DFT results

Formula & Space group & Case & expt. & Method & Remark & Result \\
\hline
cubic CaCd$_{3}$Se$_{4}$ (calcium cadmium selenide) & P$\bar{4}$3m & - & - & the study of doping limits (r²SCAN+rVV10, against HSE06's band edges) & - & n-type doping limit below the conduction band minimum -0.30 eV; Fermi-level limit for hole doping, measured upward from the top of the valence band 0.32 eV; min(n-type doping limit below CBM, p-type doping limit above VBM) -0.30 eV \\
cubic Pd-Ga compound PdGa$_{2}$ & Fm$\bar{3}$m & - & - & r²SCAN & with most of the surface rearranged & degree of elongation of the equilibrium particle shape 1; ECS flatness 1; Wulff-averaged surface energy 1.00 J/m2; formation energy of a 5 nm nanoparticle -0.304 eV/atom; sphericity of the Wulff shape 0.98; A({100})/A$_{total}$ from the Wulff construction 0.0 % \\
Ba6Al2O8(O2) & I4/m & - & - & DD-r²SCANH with spin-orbit coupling & - & computed band gap 4.9 eV \\
monoclinic Sn$_{3}$S$_{4}$ (tin sulfide) & C2/m & - & - & HSE06+D3 & - & computed minimum direct band gap 0.65 eV; computed E$_{gap}$ with SO coupling 0.64 eV; volumetric mass density 4.98 g/cc; formation energy ΔE$_{cp}$ relative to the most competing phases 93 meV atom⁻¹ \\
monoclinic Ba-In-Bi compound Ba$_{3}$In$_{4}$Bi$_{4}$ & C2/m & - & - & r²SCAN+rVV10 & - & formation energy -0.6 eV/atom \\
tetragonal S$_{2}$Si & - & - & S2Si (Ibam): cohesive energy = 4.21 eV per atom (heats of formation); S2Si (orthorhombic, Ibam): density = 2.04 g/cm³ & r²SCAN & - & volumetric mass density 2.28 g/cc; formation energy ΔE$_{cp}$ relative to the most competing phases 22 meV atom⁻¹; atomisation energy per atom 4.26 eV/atom \\
K2C2O4 & P21/c & - & - & r²SCAN+rVV10 & - & total magnetic moment per atom 0.0 μ_B/atom \\
Rb2SbBr5 & I4mm & neutral Br vacancy, Br-rich & - & r²SCAN+rVV10 & - & E$_{form}$ 1.6 eV \\